Calculated properties

| compound | symmetry | case | measured | method | remark | result |
|---|---|---|---|---|---|---|
| PbCdSSe | R3m | neutral Se vacancy, 28-atom cell | - | DFT (LDA) | - | calculated widest gap near the Fermi level 0.364 eV; calculated gap between filled and empty levels 0.043 eV |
| wulfenite (PbMoO4) | I41/a | neutral O vacancy, 24-atom cell, from the pure elements | - | DFT-r2SCAN | - | formation energy 5.17 eV |
| orthorhombic TiGeO4 | Cmmm | (010)-oriented surface, d_slab = 12.9 Å | - | DFT-PBEsol | - | ionization potential 7.79 eV |
| orthorhombic ScAlPb4Nb2O12 | Amm2 | - | - | DFT-PBE | - | highest zone-centre vibration of the computed cell 853.0 cm⁻¹ |
| tetragonal ordered Hf0.5Zr0.5O2 | P-4m2 | neutral V_O (next to 2 Zr), 24-atom simulation cell | - | B3LYP | - | calculated widest gap near the Fermi level 3.312 eV; calculated gap between filled and empty levels 2.513 eV |
| rock-salt AlAs | Fm-3m | (110) surface, 13.0 Å film | - | WC | doubtful: it includes the strain energy of another functional's geometry | surface energy 0.84 J/m2 |
| B1 HfC | - | - | - | optB88-vdW | - | volume 12.6 Å³/atom |
| monoclinic NaSbO2 | C2/c | (001)-oriented surface, d_slab = 10.9 Å | - | DFT-PBEsol | - | calculated smallest direct gap 1.538 eV |
| trigonal SiSSe | P3m1 | freestanding sheet, 3-layer | - | PBE+D3(BJ) | - | cleavage energy 0.40 J/m2 |
| trigonal ordered Ga0.5Al0.5N | P3m1 | - | - | DFT-PBEsol | - | volume 10.9 Å³/atom |
| Si3Ge5 | P-42m | neutral Ge vacancy (next to 4 Ge), under -1% of biaxial strain in the (001) plane, 32-atom cell | - | DFT-PBE | - | mean outward shift of the defect site's first shell of neighbours -0.310 Å; largest shift of a host atom 0.382 Å |
| Ge3Si | P3m1 | C substituting for Si (site 1 of 2), 1 in 8 | - | DFT-PBEsol | doubtful: it includes the strain energy of another functional's geometry | substitution energy 2.44 eV |
| GaAl4P3As2 | Imm2 | (100) surface, 4.0 Å film | - | PET-OMAD-S (machine-learned potential) | - | surface energy 0.74 J/m2 |
| tetragonal CoNiSi4 | P4/mmm | (101)-oriented surface, d_slab = 12.3 Å | - | MACE-MPA-0 (machine-learned potential) | - | surface energy 1.34 J/m2 |
| monoclinic GeSi2N4 | P2_1/m | (010)-oriented surface, d_slab = 5.9 Å | - | DFT-r2SCAN | - | electron affinity 4.38 eV |
| carobbiite (KF) | - | (001)-oriented surface, d_slab = 8.1 Å | - | DFT-r2SCAN | - | electron affinity 0.42 eV |
| Mg3TeSe2 | Cmc21 | - | - | DFT-PBEsol | - | longitudinal speed of sound in a polycrystal 4.191 km/s; transverse speed of sound in a polycrystal 1.945 km/s; elastic Debye temperature 213.9 K |
| MoSn2 | P6222 | - | - | DFT-PBE | - | volume 19.9 Å³/atom |
| orthorhombic ordered Sn0.5Ge0.5Se | Pmc2_1 | freestanding sheet, 1L | - | rev-vdW-DF2 | - | mean distance to the nearest neighbour 2.625 Å; height between the outermost atoms 2.702 Å; lattice constant a 4.093 Å; lattice constant b 4.379 Å |
| hexagonal CoZn | P-6m2 | (11-20)-oriented surface, d_slab = 5.1 Å | - | DFT-PBEsol | - | mean distance to the nearest neighbour 2.360 Å; distance between the film's outermost nuclei 4.102 Å; shortest distance between two atoms 2.264 Å |
| trigonal Se | P3_121 | neutral H_i, 27-atom simulation cell, with respect to the elemental phases | - | PET-OMat-S (machine-learned potential) | doubtful: it relaxed to a cell whose proportions differ from the given one's by over 8% | formation energy 0.84 eV |
| monoclinic ordered In0.6Al0.4N | Cm | - | In0.6Al0.4N (alloy, P63mc): optical gap = 2.3 eV (film, 298 K, apparent gap, high residual carrier concentration, optical transmittance) | PBE0@PBE | - | calculated band gap 2.37 eV |
| orthorhombic IrCu2Al3 | Cmmm | neutral Cu_Al (8-fold site), 24-atom simulation cell | - | rSCAN | - | density of states within about 0.4 eV of the Fermi level 0.228 states/eV per atom |
| monoclinic NbW3S4Te4 | Pm | - | - | optB88-vdW | - | volume 23.1 Å³/atom |
| chalcopyrite CuAlSe2 | - | (110)-oriented surface, d_slab = 5.9 Å | - | DFT (LDA) | doubtful: it includes the strain energy of another functional's geometry | surface energy 0.53 J/m2 |
| SrTe | - | (001) film, about 13 Å thick, with Ca for the outermost Sr | - | HSE06@PBE | - | calculated smallest direct gap 2.716 eV |
| hexagonal Na2ThF6 | P-62m | neutral V_Na, 27-atom simulation cell | - | DFT-r2SCAN | - | net spin moment of the cell 1 μB; largest spin moment on one atom 0.099 μB |
| In4Te3 | R-3m | - | - | DFT-r2SCAN | - | lattice constant a 4.361 Å; lattice constant c 39.12 Å |
| WGeSi | - | (001)-oriented slab, thickness ≈ 12 Å, indexed as {101} in the underlying tetragonal cell, Ta substituted for the outermost Ge | - | DFT-PBEsol | - | calculated band gap 0.00 eV |
| monoclinic ordered Hf0.5Zr0.5S2 | C2/m | freestanding sheet, 2-layer | - | DFT-r2SCAN | - | electron affinity 5.25 eV |
| monoclinic ordered Sc0.5In0.5N | C2/m | (010)-oriented surface, d_slab = 8.1 Å | - | DFT-PBEsol | - | work function 4.26 eV |
| In2SbI | P63mc | - | - | DFT-r2SCAN | - | calculated smallest direct gap 1.125 eV |